Relaxed structures from a DFT study of interstitial H near the interface of Al2O3 on Al0.25Ga0.75N(0001)

They can include metastable forms and reference structures, such as a clean host or a free molecule. Learned potentials proposed many of the starting structures, and made any amorphous part.

A periodic cell (Al71Ga56H5N75O79, net moment 1 μB), relaxed in r2SCAN:
286
Lattice="11.4785 0 0 -0.4415 11.47 0 -0.3357 -0.4538 23.5157" pbc="T T T"
N 3.53 0.882 0.013
N 5.456 3.238 0.036
N 2.481 4.012 0.119
N 10.933 4.792 0.111
N 7.79 5.591 0.079
N 0.818 10.076 0.055
N 0.462 1.637 0.198
N 4.684 6.321 0.214
N 6.915 8.639 0.176
N 6.562 0.2 0.307
H 8.374 2.807 0.309
N 1.728 7.089 0.283
N 10.047 7.814 0.326
N 3.953 9.343 0.254
N 9.159 10.84 0.314
Al 5.192 1.492 0.734
Ga 2.239 2.176 0.732
Ga 10.621 2.973 0.73
Ga 7.101 3.938 0.794
Ga 4.23 4.517 0.785
Ga 1.193 5.275 0.808
Ga 9.543 5.983 0.824
Ga 6.497 6.848 0.796
Ga 2.572 10.633 0.757
Ga 10.982 11.319 0.802
Al 8.343 0.629 0.859
Al 3.469 7.601 0.854
Ga 0.348 8.352 0.855
Ga 8.677 9.056 0.9
Al 5.663 9.873 0.854
N 8.243 0.703 2.733
N 5.164 1.422 2.679
N 2.151 2.186 2.71
N 10.508 2.981 2.683
N 4.281 4.521 2.743
N 3.38 7.585 2.741
N 5.652 9.925 2.743
N 2.544 10.687 2.721
N 10.946 11.381 2.747
N 7.333 3.795 2.775
N 1.216 5.323 2.762
N 9.59 6.027 2.778
N 6.496 6.84 2.751
N 0.381 8.321 2.797
N 8.715 9.101 2.82
Al 6.5 0.214 3.335
Al 3.437 0.947 3.344
Ga 8.709 2.511 3.323
Ga 0.358 1.707 3.354
Ga 5.588 3.218 3.365
Ga 2.52 3.995 3.358
Ga 10.929 4.759 3.381
Ga 7.809 5.558 3.402
Ga 4.731 6.311 3.369
Al 1.667 7.062 3.383
Ga 10.06 7.82 3.39
Ga 6.938 8.615 3.416
Ga 3.862 9.387 3.351
Ga 0.804 10.128 3.399
Ga 9.163 10.905 3.391
N 6.515 0.201 5.238
N 3.396 0.909 5.261
N 0.302 1.736 5.312
N 8.772 2.497 5.295
N 5.618 3.23 5.313
N 2.527 3.993 5.309
N 10.914 4.719 5.343
N 7.8 5.577 5.346
N 4.783 6.333 5.325
N 1.654 7.05 5.281
N 10.027 7.855 5.341
N 3.833 9.405 5.304
N 0.819 10.14 5.347
N 9.164 10.855 5.344
N 6.978 8.585 5.366
Ga 8.279 0.702 5.921
Ga 5.164 1.44 5.915
Ga 2.088 2.204 5.949
Al 10.491 2.971 5.944
Ga 7.403 3.752 5.913
Ga 4.3 4.528 5.908
Ga 9.6 6.044 5.933
Al 6.515 6.832 5.928
Ga 3.417 7.6 5.924
Ga 0.339 8.342 5.943
Al 8.727 9.103 5.936
Ga 5.625 9.891 5.92
Al 2.543 10.646 5.931
Ga 11.381 -0.068 5.962
Ga 1.207 5.27 5.957
N 4.261 4.511 7.846
N 6.524 6.824 7.812
N 8.748 9.111 7.832
N 2.561 10.618 7.831
N -0.063 -0.04 7.921
N 8.281 0.719 7.883
N 5.154 1.455 7.864
N 2.051 2.239 7.928
N 10.491 2.914 7.857
N 7.434 3.711 7.871
N 1.244 5.237 7.933
N 9.614 6.025 7.874
N 3.424 7.638 7.876
N 0.342 8.328 7.892
N 5.579 9.891 7.869
Ga 5.623 3.248 8.442
Ga 4.749 6.314 8.424
Ga 6.958 8.634 8.447
Ga 6.499 0.205 8.508
Ga 3.389 0.933 8.517
Al 0.324 1.699 8.544
Al 8.743 2.461 8.465
Al 2.565 3.98 8.486
Ga 10.901 4.728 8.509
Ga 7.834 5.535 8.469
Ga 1.672 7.065 8.513
Ga 10.053 7.806 8.513
Al 3.851 9.391 8.478
Ga 0.802 10.107 8.541
Ga 9.189 10.898 8.503
N 8.774 2.475 10.349
N 4.763 6.287 10.342
N 5.601 3.279 10.38
N 2.65 3.986 10.395
N 7.809 5.542 10.418
N 6.936 8.706 10.381
N 3.853 9.423 10.375
N 6.459 0.213 10.471
N 3.364 0.897 10.487
N 0.299 1.689 10.495
N 10.873 4.702 10.481
N 1.69 7.037 10.487
N 10.059 7.767 10.459
N 0.848 10.053 10.507
N 9.21 10.892 10.452
Ga 7.403 3.723 10.921
Ga 1.232 5.207 10.892
Ga 5.121 1.522 11.032
Al 10.455 2.936 11.048
Al 4.38 4.568 10.989
Ga 6.501 6.87 10.958
Ga 3.491 7.606 10.981
Ga 8.745 9.115 11.007
Al 5.595 9.914 10.993
Ga 8.277 0.694 11.068
Ga 2.08 2.236 11.069
Ga 0.337 8.264 11.149
Al 2.55 10.607 11.117
Ga -0.063 -0.176 11.189
Ga 9.538 6.013 11.172
H 8.313 0.707 12.602
O 1.165 4.989 12.721
O 6.603 7.334 12.727
O 5.346 9.898 12.734
O 7.338 3.367 12.754
O 4.739 4.763 12.751
O 3.872 7.478 12.784
O 9.069 8.958 12.828
O 4.734 2.026 12.852
O 10.407 2.973 12.873
O 2.596 10.787 12.915
O 1.869 2.423 12.991
O 9.007 6.098 13.005
O -0.244 10.726 12.993
O 0.235 7.874 13.052
Al 5.691 3.388 13.627
Al 8.163 7.637 13.557
Al 8.762 2.838 13.748
Al 0.514 3.563 13.673
Al 5.329 8.28 13.698
Al 3.987 6.028 13.804
Al 0.837 6.37 13.786
Al 4.175 10.721 13.831
Al 10.579 9.188 13.949
Al 3.318 2.167 13.99
Al 1.144 11.159 14.191
O 8.691 1.27 14.63
O -0.36 5.339 14.596
O 2.405 6.163 14.657
O 5.538 0.396 14.815
O 4.145 3.539 14.845
Al 9.336 5.687 14.79
O 6.97 8.548 14.755
O 5.106 6.762 14.918
O 4.249 9.294 14.867
O 3.087 0.7 15.009
O 9.605 7.585 14.981
O 0.434 0.798 15.06
O 6.687 2.903 15.085
O 9.034 3.935 15.057
O 0.761 9.65 15.12
O 9.48 10.179 15.127
Al 10.166 0.434 15.265
Al 7.04 1.077 15.434
O 0.865 3.345 15.405
O 7.526 5.834 15.515
Al 8.005 9.53 15.849
Al 6.516 7.218 16.008
Al 7.5 4.127 16.18
Al -0.113 4.728 16.331
Al 4.505 0.751 16.358
Al 2.356 6.339 16.427
O 7.259 10.997 16.404
Al 0.558 1.916 16.557
Al 4.35 3.858 16.587
Al 4.038 9.018 16.557
O 2.523 8.087 16.731
O 10.312 1.256 16.796
O 9.749 5.678 16.816
Al 1.005 9.108 16.769
O 0.741 6.126 16.885
Al 9.657 7.458 16.894
O 6.146 1.333 17.036
O 7.992 8.145 16.975
O 3.817 2.266 17.144
O 5.932 4.415 17.228
O 5.319 7.934 17.219
O 3.271 5.107 17.294
O 10.827 8.751 17.284
O 3.962 10.652 17.294
O -0.211 3.395 17.548
O 8.484 3.698 17.668
Al 7.153 0.276 17.925
Al 9.605 2.382 17.945
O 1.509 1.314 17.998
O 1.592 9.796 18.355
O 8.473 1.105 18.639
Al 9.079 5.243 18.558
Al 3.284 2.228 18.832
O 9.735 7.11 18.862
Al 5.075 7.565 18.94
Al 5.894 4.536 19.049
Al 10.288 9.168 18.959
Al 1.534 -0.101 19.094
O 8.687 9.989 19.125
O 5.909 10.689 19.088
O -0.613 10.884 19.149
O 2.108 3.581 19.214
Al 2.929 5.21 19.244
Al 4.093 10.556 19.213
Al 0.276 3.341 19.332
O 4.652 5.904 19.303
O 3.754 8.717 19.258
O 1.698 6.546 19.354
Al 9.858 0.34 19.482
O 3.409 0.513 19.465
O 10.543 2.042 19.475
O 4.81 3.173 19.542
O 10.642 4.827 19.493
Al 1.959 8.351 19.517
O 7.527 5.114 19.577
Al -0.168 6.557 19.685
Al 7.128 9.581 19.696
O 6.505 7.992 19.795
O 0.141 8.408 19.935
O 1.59 -0.362 21.013
O 9.308 0.44 21.184
O 0.532 3.503 21.214
O 3.039 5.029 21.179
O 3.991 10.52 21.187
O 6.721 1.984 21.292
O 2.06 8.569 21.341
O 3.384 2.193 21.412
Al 5.222 2.855 21.437
O 5.784 4.676 21.432
Al 3.188 0.366 21.546
O 8.919 3.757 21.477
Al 7.575 5.042 21.521
O 10.831 6.271 21.453
O 7.26 9.656 21.467
Al 8.401 1.977 21.643
O 8.027 6.835 21.596
O 4.829 7.551 21.595
O 10.041 9.162 21.594
Al 0.485 9.496 21.619
Al 10.584 4.454 21.705
Al 6.631 7.987 21.744
Al 2.224 3.546 21.751
Al 4.458 5.81 21.862
Al 3.678 8.915 21.904
Al 9.638 7.436 22.014
Al 8.774 10.361 22.006
H 0.107 1.166 22.692
H 6.239 -0.271 22.796
H 1.36 6.656 22.777
N 8.754 1.646 23.477

A periodic cell (Al71Ga56H5N75O79, charge -1), relaxed in r2SCAN:
286
Lattice="11.4785 0 0 -0.4415 11.47 0 -0.3357 -0.4538 23.5157" pbc="T T T"
N 2.56 3.996 0.096
N 7.865 5.518 0.084
N 0.815 10.098 0.069
N 0.388 1.694 0.21
N 8.773 2.422 0.153
N 10.989 4.828 0.191
N 4.724 6.29 0.206
N 6.918 8.617 0.203
N 1.759 7.088 0.298
N 10.049 7.86 0.349
N 3.957 9.338 0.27
N 6.519 0.225 0.445
N 9.115 10.944 0.351
Ga 2.244 2.165 0.681
Ga 7.386 3.731 0.66
Ga 4.356 4.45 0.728
Ga 2.598 10.661 0.721
Ga 10.515 3.016 0.779
Ga 1.275 5.26 0.832
Ga 9.581 6.024 0.841
Ga 6.55 6.785 0.778
Al 5.681 9.937 0.846
Ga 10.963 11.347 0.803
Al 8.229 0.732 0.875
Al 3.514 7.586 0.857
Ga 0.373 8.365 0.857
Ga 8.664 9.117 0.91
H 5.293 1.281 1.95
N 2.187 2.16 2.69
N 10.544 2.975 2.729
N 7.416 3.717 2.68
N 4.348 4.474 2.707
N 6.541 6.789 2.745
N 3.418 7.557 2.748
N 2.578 10.679 2.712
N 8.289 0.688 2.792
N 1.278 5.299 2.782
N 9.633 6.016 2.793
N 0.415 8.303 2.805
N 8.741 9.093 2.834
N 5.682 9.873 2.775
N 10.978 11.371 2.757
N 5.196 1.383 2.962
Ga 2.583 3.961 3.342
Ga 4.771 6.277 3.346
Ga 3.894 9.369 3.346
Al 6.58 0.135 3.379
Al 3.416 0.914 3.398
Ga 0.393 1.697 3.352
Ga 8.76 2.471 3.363
Ga 5.677 3.229 3.367
Ga 10.979 4.75 3.39
Ga 7.85 5.497 3.359
Al 1.707 7.045 3.386
Ga 10.087 7.814 3.39
Ga 6.966 8.569 3.41
Ga 0.835 10.114 3.39
Ga 9.196 10.895 3.398
N 6.558 0.16 5.284
N 3.409 0.888 5.301
N 0.334 1.719 5.321
N 8.803 2.477 5.331
N 5.667 3.218 5.317
N 2.567 3.967 5.304
N 7.829 5.535 5.321
N 4.811 6.305 5.314
N 1.684 7.032 5.287
N 10.054 7.835 5.346
N 3.855 9.385 5.311
N 0.848 10.121 5.347
N 10.95 4.702 5.354
N 7.009 8.549 5.372
N 9.199 10.832 5.362
Ga 8.316 0.675 5.943
Ga 5.201 1.417 5.913
Ga 7.44 3.73 5.94
Ga 4.335 4.504 5.91
Ga 9.624 6.021 5.923
Al 6.547 6.796 5.915
Ga 3.449 7.577 5.921
Ga 0.365 8.324 5.942
Al 8.753 9.081 5.938
Ga 5.652 9.853 5.93
Al 2.566 10.62 5.947
Ga -0.065 -0.087 5.967
Ga 2.111 2.191 5.968
Al 10.524 2.954 5.955
Ga 1.245 5.249 5.955
N 4.281 4.49 7.85
N 6.547 6.798 7.806
N 8.768 9.092 7.836
N 2.581 10.599 7.845
N -0.038 -0.056 7.931
N 8.305 0.702 7.903
N 5.174 1.44 7.867
N 2.071 2.225 7.944
N 10.513 2.897 7.87
N 7.454 3.693 7.892
N 1.267 5.219 7.936
N 9.631 6.005 7.869
N 3.449 7.617 7.88
N 0.363 8.311 7.895
N 5.598 9.867 7.88
Ga 4.772 6.292 8.427
Ga 6.977 8.611 8.447
Ga 6.518 0.187 8.512
Ga 3.409 0.916 8.526
Al 8.764 2.443 8.48
Ga 5.641 3.229 8.454
Al 2.585 3.965 8.497
Ga 10.919 4.713 8.512
Ga 7.855 5.517 8.479
Ga 1.693 7.047 8.513
Ga 10.072 7.786 8.512
Al 3.87 9.372 8.486
Ga 9.212 10.878 8.508
Al 0.344 1.684 8.558
Ga 0.823 10.088 8.552
N 4.777 6.27 10.347
N 8.783 2.462 10.364
N 5.607 3.266 10.391
N 2.661 3.974 10.406
N 7.82 5.528 10.426
N 6.948 8.693 10.381
N 3.864 9.414 10.382
N 6.469 0.204 10.475
N 3.373 0.886 10.495
N 0.31 1.679 10.506
N 10.88 4.688 10.483
N 1.702 7.023 10.488
N 10.071 7.75 10.459
N 0.862 10.039 10.518
N 9.226 10.878 10.451
Ga 7.408 3.708 10.936
Ga 1.239 5.193 10.898
Al 4.387 4.554 11.006
Ga 6.514 6.859 10.965
Ga 3.503 7.595 10.976
Ga 8.758 9.102 11.003
Al 5.607 9.906 10.998
Ga 8.29 0.677 11.076
Ga 5.128 1.51 11.05
Ga 2.09 2.225 11.09
Al 10.462 2.924 11.065
Al 2.562 10.598 11.136
Ga -0.053 -0.185 11.195
Ga 9.547 6.001 11.186
Ga 0.347 8.249 11.155
H 8.326 0.667 12.609
O 1.148 4.977 12.72
O 6.613 7.338 12.726
O 5.356 9.914 12.737
O 7.318 3.35 12.765
O 4.724 4.75 12.775
O 3.889 7.487 12.773
O 9.08 8.958 12.821
O 4.713 2.023 12.862
O 10.393 2.963 12.886
O 2.604 10.802 12.934
O 1.862 2.416 13.004
O 8.998 6.091 13.01
O -0.24 10.735 12.992
O 0.231 7.864 13.05
Al 8.175 7.644 13.561
Al 5.67 3.373 13.66
Al 0.496 3.562 13.691
Al 5.339 8.289 13.699
Al 8.739 2.837 13.769
Al 3.99 6.044 13.799
Al 0.819 6.356 13.789
Al 4.184 10.727 13.849
Al 3.302 2.156 14.021
Al 10.581 9.202 13.956
Al 1.129 11.177 14.212
O 8.657 1.265 14.63
O -0.383 5.312 14.58
O 2.404 6.16 14.622
O 6.969 8.558 14.745
O 5.496 0.422 14.843
Al 9.316 5.682 14.812
O 4.142 3.494 14.898
O 5.108 6.775 14.907
O 4.264 9.294 14.863
O 9.587 7.587 14.972
O 3.044 0.711 15.054
O 0.408 0.809 15.069
O 6.679 2.904 15.1
O 9.006 3.937 15.069
O 0.726 9.648 15.101
O 9.456 10.194 15.114
Al 10.141 0.448 15.275
O 0.874 3.353 15.417
Al 7.009 1.082 15.459
O 7.499 5.83 15.544
Al 7.983 9.552 15.845
Al 6.508 7.232 16.011
Al 7.461 4.124 16.211
Al -0.121 4.744 16.332
Al 4.46 0.781 16.433
Al 2.355 6.363 16.388
O 7.231 11.007 16.412
Al 0.535 1.934 16.582
Al 4.032 9.019 16.554
Al 4.304 3.832 16.656
O 2.512 8.106 16.666
Al 0.979 9.088 16.746
O 10.282 1.287 16.788
O 9.735 5.703 16.796
O 0.723 6.182 16.8
Al 9.636 7.482 16.893
O 7.973 8.17 16.965
O 6.127 1.346 17.061
O 5.313 7.931 17.213
O 3.775 2.271 17.282
O 5.901 4.378 17.284
O 3.27 5.162 17.266
O 10.789 8.788 17.258
O 3.958 10.639 17.285
O -0.257 3.414 17.534
O 8.466 3.714 17.671
Al 7.137 0.285 17.949
O 1.455 1.334 18.032
Al 9.582 2.396 17.957
O 1.544 9.778 18.32
Al 9.061 5.271 18.534
O 8.475 1.097 18.64
O 9.695 7.178 18.834
Al 5.057 7.558 18.932
Al 10.244 9.213 18.935
Al 3.161 2.243 19.023
Al 1.49 -0.119 19.064
O 2.02 3.711 19.102
Al 5.88 4.541 19.112
O 5.884 10.692 19.097
O -0.672 10.931 19.094
Al 2.874 5.27 19.22
O 3.706 8.674 19.193
O 8.655 10.021 19.199
Al 4.07 10.506 19.204
Al 0.224 3.437 19.333
O 4.622 5.904 19.302
O 1.639 6.595 19.316
O 3.389 0.43 19.407
O 10.629 4.927 19.404
O 10.509 2.111 19.503
Al 1.917 8.374 19.523
Al 9.841 0.401 19.552
O 7.537 5.156 19.562
O 4.777 3.169 19.661
Al -0.219 6.614 19.675
Al 7.093 9.596 19.734
O 6.467 8.008 19.811
O 0.085 8.457 19.938
O 1.095 11.017 20.94
O 2.764 2.119 21.03
O 7.009 2.269 21.061
O 3.894 10.406 21.117
O 0.472 3.667 21.202
O 3.016 5.052 21.167
O 9.362 0.533 21.303
Al 3.119 0.371 21.369
Al 5.443 2.858 21.373
O 5.829 4.747 21.384
O 2.009 8.491 21.364
O 9.027 3.883 21.518
Al 7.621 5.072 21.492
O 10.808 6.35 21.457
O 7.246 9.668 21.494
H 4.903 1.143 21.581
O 8.011 6.869 21.615
O 4.807 7.546 21.606
O 10.01 9.213 21.648
Al 0.452 9.477 21.622
Al 2.142 3.589 21.718
Al 8.528 2.115 21.77
Al 10.615 4.578 21.826
Al 4.457 5.802 21.842
Al 6.602 8.006 21.771
Al 3.627 8.873 21.921
Al 9.606 7.496 22.037
Al 8.731 10.414 22.047
H 0.041 1.21 22.703
H 1.4 6.663 22.791
Al 4.988 0.927 23.262
N 3.147 0.44 23.393
N 5.291 2.79 23.415

A periodic cell (Al71Ga56H5N75O79, charge +1), relaxed in HSE06:
286
Lattice="11.4785 0 0 -0.4415 11.47 0 -0.3357 -0.4538 23.5157" pbc="T T T"
N 3.488 0.88 0.017
N 2.524 3.994 0.116
N 10.939 4.784 0.11
N 7.844 5.5 0.074
N 0.794 10.087 0.063
N 0.366 1.675 0.21
N 8.731 2.387 0.165
N 4.703 6.295 0.208
N 6.92 8.579 0.192
N 6.539 0.133 0.336
N 1.73 7.077 0.283
N 10.036 7.845 0.322
N 3.946 9.33 0.252
N 9.112 10.92 0.334
N 5.602 3.154 0.465
Ga 2.184 2.173 0.748
Ga 7.474 3.749 0.747
Al 5.147 1.331 0.791
Ga 10.493 2.993 0.762
Ga 4.239 4.539 0.819
Ga 1.202 5.254 0.807
Ga 9.579 6.01 0.814
Ga 6.537 6.761 0.8
Ga 2.55 10.609 0.763
Ga 10.952 11.333 0.819
Al 8.283 0.706 0.906
Al 3.476 7.585 0.854
Ga 0.348 8.35 0.856
Ga 8.665 9.089 0.907
Al 5.666 9.807 0.878
H 5.632 3.14 1.479
N 5.165 1.368 2.733
N 2.155 2.164 2.715
N 10.514 2.962 2.713
N 7.403 3.72 2.744
N 3.394 7.556 2.739
N 2.545 10.663 2.724
N 8.237 0.676 2.779
N 4.307 4.488 2.776
N 1.234 5.294 2.758
N 9.608 6.009 2.767
N 6.517 6.788 2.75
N 0.388 8.301 2.795
N 8.721 9.083 2.821
N 5.657 9.878 2.76
N 10.945 11.365 2.758
Al 6.505 0.163 3.375
Al 3.431 0.916 3.371
Ga 0.362 1.689 3.369
Ga 8.742 2.462 3.389
Ga 5.636 3.188 3.444
Ga 2.535 3.971 3.377
Ga 10.944 4.741 3.392
Ga 7.834 5.505 3.39
Ga 4.747 6.288 3.384
Al 1.676 7.039 3.382
Ga 10.066 7.802 3.393
Ga 6.952 8.57 3.421
Ga 3.862 9.361 3.361
Ga 0.803 10.107 3.407
Ga 9.162 10.88 3.408
N 6.523 0.169 5.267
N 3.399 0.89 5.279
N 0.312 1.715 5.322
N 8.785 2.467 5.338
N 5.643 3.208 5.349
N 2.539 3.97 5.319
N 10.925 4.7 5.348
N 7.811 5.541 5.334
N 4.793 6.312 5.332
N 1.663 7.028 5.278
N 10.034 7.832 5.34
N 3.837 9.382 5.308
N 0.824 10.12 5.349
N 6.989 8.555 5.367
N 9.172 10.831 5.355
Ga 8.289 0.669 5.948
Ga 5.172 1.407 5.935
Ga 4.307 4.511 5.924
Ga 9.608 6.023 5.938
Al 6.53 6.802 5.931
Ga 3.423 7.58 5.929
Ga 0.347 8.321 5.945
Al 8.735 9.079 5.944
Ga 5.631 9.857 5.931
Al 2.547 10.622 5.94
Ga 11.389 -0.088 5.973
Ga 2.092 2.185 5.967
Al 10.508 2.952 5.963
Ga 7.429 3.731 5.951
Ga 1.218 5.251 5.965
N 6.535 6.803 7.812
N 8.755 9.095 7.836
N 2.567 10.601 7.835
N -0.056 -0.055 7.927
N 8.288 0.7 7.899
N 5.162 1.437 7.875
N 2.059 2.223 7.937
N 10.503 2.901 7.87
N 7.444 3.697 7.892
N 4.269 4.494 7.854
N 1.252 5.223 7.936
N 9.622 6.009 7.874
N 3.432 7.619 7.877
N 0.35 8.311 7.891
N 5.587 9.869 7.873
Ga 4.759 6.299 8.427
Ga 6.506 0.184 8.516
Ga 3.395 0.914 8.522
Al 8.755 2.443 8.473
Ga 5.63 3.231 8.451
Al 2.571 3.966 8.493
Ga 10.91 4.715 8.515
Ga 7.845 5.523 8.481
Ga 1.68 7.05 8.517
Ga 10.061 7.791 8.513
Ga 6.965 8.614 8.451
Al 3.857 9.373 8.478
Ga 0.809 10.089 8.543
Ga 9.198 10.88 8.512
Al 0.332 1.683 8.553
N 4.77 6.279 10.341
N 8.783 2.467 10.352
N 5.609 3.267 10.383
N 2.654 3.977 10.4
N 7.815 5.537 10.424
N 6.942 8.695 10.382
N 3.856 9.409 10.37
N 6.468 0.201 10.473
N 3.371 0.887 10.487
N 0.307 1.677 10.501
N 10.88 4.697 10.483
N 1.695 7.026 10.488
N 10.065 7.761 10.457
N 0.85 10.041 10.505
N 9.218 10.881 10.456
Ga 7.412 3.715 10.915
Ga 1.238 5.198 10.896
Ga 5.13 1.508 11.025
Al 10.464 2.93 11.043
Al 4.388 4.56 10.985
Ga 6.505 6.863 10.965
Ga 3.496 7.595 10.977
Ga 8.75 9.105 11.006
Al 5.596 9.903 10.992
Ga 8.287 0.685 11.065
Ga 2.088 2.224 11.065
Ga 0.343 8.254 11.148
Al 2.554 10.594 11.108
Ga -0.057 -0.188 11.189
Ga 9.544 6.012 11.169
H 8.328 0.721 12.604
O 7.35 3.369 12.747
O 4.754 4.766 12.744
O 1.163 4.987 12.728
O 6.597 7.344 12.73
O 5.327 9.901 12.729
O 4.752 2.015 12.842
O 3.874 7.473 12.78
O 9.068 8.958 12.828
O 10.42 2.975 12.869
O 2.584 10.772 12.9
O 1.883 2.419 12.991
O 9.015 6.124 13.001
O 0.243 7.876 13.049
O -0.245 10.722 12.998
Al 5.702 3.385 13.607
Al 8.152 7.647 13.556
Al 8.773 2.849 13.738
Al 0.527 3.551 13.658
Al 5.318 8.292 13.692
Al 4.001 6.031 13.798
Al 0.849 6.376 13.781
Al 4.156 10.732 13.825
Al 10.573 9.183 13.948
Al 3.339 2.151 13.967
Al 1.142 11.139 14.183
O 8.706 1.286 14.625
O -0.353 5.382 14.612
O 2.416 6.167 14.657
O 5.568 0.387 14.801
O 4.151 3.538 14.812
Al 9.35 5.721 14.771
O 6.967 8.567 14.753
O 5.106 6.777 14.919
O 4.237 9.306 14.864
O 3.124 0.662 14.965
O 9.046 3.965 15.036
O 9.613 7.613 14.99
O 0.448 0.793 15.072
O 6.702 2.913 15.071
O 0.754 9.646 15.134
O 9.483 10.191 15.121
Al 10.172 0.439 15.257
Al 7.058 1.089 15.422
O 0.829 3.352 15.399
O 7.552 5.875 15.491
Al 8.01 9.543 15.836
Al 6.516 7.24 15.995
Al 7.53 4.156 16.132
Al 4.535 0.732 16.316
Al -0.123 4.744 16.328
Al 2.356 6.342 16.423
O 7.282 11.016 16.404
Al 0.525 1.932 16.536
Al 4.359 3.86 16.543
Al 4.026 9.024 16.547
O 2.512 8.094 16.749
O 10.305 1.277 16.786
O 9.749 5.699 16.831
Al 0.99 9.112 16.78
O 0.753 6.115 16.908
Al 9.649 7.48 16.897
O 6.149 1.335 17.023
O 3.801 2.253 17.043
O 7.991 8.173 16.978
O 5.939 4.48 17.126
O 5.316 7.958 17.218
O 3.274 5.094 17.285
O 10.811 8.775 17.318
O 3.946 10.661 17.293
O -0.214 3.408 17.555
O 8.478 3.712 17.655
Al 7.162 0.286 17.916
Al 9.599 2.389 17.949
O 1.512 1.313 17.984
O 1.567 9.812 18.375
Al 9.078 5.256 18.549
Al 3.101 2.176 18.636
O 8.468 1.12 18.659
Al 5.9 4.633 18.904
O 9.723 7.12 18.879
Al 5.064 7.612 18.937
Al 10.263 9.197 18.99
Al 1.502 -0.102 19.126
O 5.891 10.723 19.088
O 2.092 3.571 19.201
Al 2.932 5.209 19.215
O 8.669 10.028 19.223
Al 4.07 10.582 19.198
O -0.646 10.92 19.209
O 4.798 3.257 19.335
Al 0.254 3.371 19.341
O 4.655 5.942 19.275
O 3.737 8.744 19.272
O 1.688 6.555 19.371
O 3.391 0.565 19.471
O 10.549 2.058 19.48
O 10.623 4.837 19.513
Al 1.942 8.361 19.53
Al 9.824 0.392 19.567
O 7.501 5.13 19.557
Al -0.185 6.573 19.698
Al 7.092 9.622 19.737
O 6.483 8.029 19.816
O 0.119 8.428 19.965
O 1.597 -0.328 21.028
Al 5.197 2.89 21.022
O 3.058 5.022 21.144
O 0.553 3.527 21.219
O 3.982 10.539 21.182
O 9.241 0.53 21.291
O 6.628 2.005 21.313
O 2.046 8.596 21.348
Al 3.211 0.392 21.546
O 3.524 2.247 21.468
O 8.898 3.751 21.471
O 5.755 4.619 21.452
Al 7.559 5.031 21.507
O 10.801 6.279 21.461
O 7.217 9.675 21.51
O 7.996 6.825 21.606
O 4.814 7.544 21.604
O 10.006 9.194 21.619
Al 0.471 9.521 21.629
Al 2.255 3.555 21.746
Al 10.574 4.455 21.703
Al 8.286 2.031 21.786
Al 6.614 7.988 21.758
Al 4.459 5.8 21.855
Al 3.669 8.925 21.896
Al 9.611 7.452 22.009
Al 8.732 10.392 22.03
H 0.029 1.2 22.706
H 6.222 -0.334 22.828
H 1.36 6.651 22.78
